DFT results

When La3Y2Sc [Cmmm] is calculated with r²SCAN, the volume is 34.2 Å^3/atom.